B2 FeCo, -1% uniaxial strain along [110] / PBE / lowest optical phonon frequency at Γ (imaginary shown as negative): 238.0 cm-1
ZrSiC$_{2}$ in P3m1 / PBE / lowest optical phonon frequency at Γ (imaginary shown as negative): 30.18 cm-1